First-principles data

Within BLYP, a (100)-oriented surface of Zn4O3S (I-42m, no. 121) (11.9 Å film) is found to have an electron affinity (EA) of 3.74 eV.